crystal	functional	result
bismuth diselenide (100) [C2/m]/gallium arsenide (100) [F-43m]	r2SCAN+rVV10	shortest distance across 2.42 Å; interface dipole -0.592 eV
calcium(100) [Fm-3m]/thorium oxysulfide (001) [P4/nmm]	r2SCAN+rVV10	shortest distance across 2.93 Å; interface dipole -1.65 eV
Pm-3m HfRu(110) on P63mc Al4SiC4(10-10)	r2SCAN+rVV10	shortest distance across 2.18 Å; interface dipole 0.487 eV
CaMg2As2(0001) [P-3m1]/silicon(111) [Fd-3m], lattice match 2	r2SCAN+rVV10	shortest distance across 2.45 Å
P-4m2 Ga2AsP(112) [zincblende (110)] on Cmcm InPO4(001)	r2SCAN+rVV10	shortest distance across 1.64 Å; interface dipole 0.394 eV
LaCd(111) [Pm-3m]/indium monoselenide (0001) [P6_3/mmc]	r2SCAN+rVV10	shortest distance across 2.82 Å; interface dipole -2.94 eV
Fddd TiSi2(010) on Pnma ScAlO3(110)	r2SCAN+rVV10	shortest distance across 1.95 Å; interface dipole 0.643 eV
Fm-3m Au(111) on P63/mmc SrAgP(0001)	r2SCAN+rVV10	shortest distance across 2.39 Å; interface dipole 0.499 eV